When the $\mathrm{v_{Sn}}^{0}$ defect (site 2 of 2) in Sn$_3$GeO$_8$ (space group Immm) (relative to the pure elements, supercell of 24 atoms) is calculated with SevenNet-l3i5 (machine-learned potential), the formation energy is 11.23 eV.

When the $\mathrm{Se_{Te}}^{0}$ defect (site 2 of 4) in SnGe$_4$SeTe$_4$ (space group Cm) (relative to the pure elements, supercell of 30 atoms) is calculated with PET-MAD-S 1.6 (machine-learned potential) (remark: doubtful: it includes the strain energy of another functional's geometry), the formation energy is -0.08 eV.

We ran SevenNet-0+D3(BJ) (machine-learned potential) on the $\mathrm{Ti_{La}}^{0}$ defect (9-fold site) in La$_4$Ti$_3$O$_{12}$ (space group R$\bar{3}$) (relative to the pure elements, supercell of 38 atoms) and found that its formation energy is 3.12 eV.

We ran r2SCAN meta-GGA on a neutral Sr vacancy in SrCu2Sb2 (space group P4/nmm) (30-atom cell, from the pure elements) and found that its formation energy is 3.57 eV.